We ran RPBE//rev-vdW-DF2 on the elementary step Ru(cymene)(chd)(ads) → Ru(cyclo[C(CH(CH3)2)CHCHC(CH2)CHCH])(chd)(ads) + H(ads) on Ru(0001) at a CO precoverage of 5.7 nm⁻² (1.59 nm² cell, chd: 1,3-cyclohexadiene, cymene: p-cymene) and found that its transition-state destabilization relative to the clean surface, both energies referenced to the gas (positive = less stable) is 1.16 eV.